Simulation summary

MnFe (P-3m1) by r²SCAN -> mean Bader basin volume (Mn) 13.3 Å³, mean Bader basin volume (Fe) 13.4 Å³
CsKNa2Li12Si4O16 (I4/m) by r²SCAN -> mean Bader basin volume (Cs) 29.4 Å³, mean Bader basin volume (K) 16.4 Å³, mean Bader basin volume (Na) 8.0 Å³, mean Bader basin volume (Li) 3.0 Å³, mean Bader basin volume (Si) 2.8 Å³, mean Bader basin volume (O) 17.2 Å³
CeAu2Si2 (I4/mmm) by r²SCAN -> mean Bader basin volume (Ce) 20.4 Å³, mean Bader basin volume (Au) 21.8 Å³, mean Bader basin volume (Si) 15.8 Å³
Cs2HgNpCl6 (Pmmn) by r²SCAN+rVV10 -> mean Bader basin volume (Cs) 39.2 Å³, mean Bader basin volume (Hg) 44.3 Å³, mean Bader basin volume (Np) 18.0 Å³, mean Bader basin volume (Cl) 33.3 Å³
tetragonal AlCu$_{4}$S$_{4}$ (I$\bar{4}$2m) by r²SCAN -> mean Bader basin volume (Cu) 13.3 Å³, mean Bader basin volume (Al) 4.7 Å³, mean Bader basin volume (S) 23.7 Å³
hexagonal Zr$_{2}$HfB$_{6}$ (P6/mmm) by r²SCAN -> mean Bader basin volume (Hf) 11.8 Å³, mean Bader basin volume (Zr) 11.7 Å³, mean Bader basin volume (B) 9.4 Å³
BiInSn2Br8 (P-1) by r²SCAN+rVV10 -> mean Bader basin volume (Bi) 22.3 Å³, mean Bader basin volume (In) 31.7 Å³, mean Bader basin volume (Sn) 25.5 Å³, mean Bader basin volume (Br) 39.2 Å³
tetragonal BiScSr (I4/mmm) by r²SCAN+rVV10 -> mean Bader basin volume (Sr) 22.1 Å³, mean Bader basin volume (Sc) 20.5 Å³, mean Bader basin volume (Bi) 51.7 Å³
tetragonal ZnPt$_{3}$Hf$_{2}$ (P4mm) by r²SCAN -> mean Bader basin volume (Hf) 12.4 Å³, mean Bader basin volume (Pt) 21.3 Å³, mean Bader basin volume (Zn) 13.6 Å³
triclinic C$_{40}$H$_{24}$N$_{6}$O$_{8}$Zn$_{2}$ (P$\bar{1}$) by r²SCAN+rVV10 -> mean Bader basin volume (N) 14.6 Å³, mean Bader basin volume (H) 5.8 Å³, mean Bader basin volume (Zn) 11.2 Å³, mean Bader basin volume (C) 9.6 Å³, mean Bader basin volume (O) 16.7 Å³
tetragonal AuPt$_{9}$V$_{2}$ (P4/mmm) by r²SCAN -> mean Bader basin volume (V) 9.0 Å³, mean Bader basin volume (Pt) 16.4 Å³, mean Bader basin volume (Au) 16.0 Å³
rhombohedral Ga$_{2}$RbCsBr$_{8}$ (R$\bar{3}$) by r²SCAN+rVV10 -> mean Bader basin volume (Cs) 39.5 Å³, mean Bader basin volume (Rb) 30.6 Å³, mean Bader basin volume (Ga) 12.6 Å³, mean Bader basin volume (Br) 42.0 Å³
monoclinic GaMn$_{2}$N (C2/m) by r²SCAN -> mean Bader basin volume (Mn) 10.4 Å³, mean Bader basin volume (Ga) 17.2 Å³, mean Bader basin volume (N) 9.9 Å³
orthorhombic Fe$_{3}$CeB$_{2}$ (Cmmm) by r²SCAN -> mean Bader basin volume (Ce) 17.3 Å³, mean Bader basin volume (Fe) 11.0 Å³, mean Bader basin volume (B) 9.4 Å³
trigonal Nb$_{6}$Li$_{3}$O$_{11}$ (P$\bar{3}$m1) by r²SCAN -> mean Bader basin volume (Li) 3.2 Å³, mean Bader basin volume (Nb) 11.5 Å³, mean Bader basin volume (O) 14.0 Å³
monoclinic PrLiO$_{2}$ (P2$_{1}$/c) by r²SCAN -> mean Bader basin volume (Li) 3.0 Å³, mean Bader basin volume (Pr) 17.0 Å³, mean Bader basin volume (O) 15.4 Å³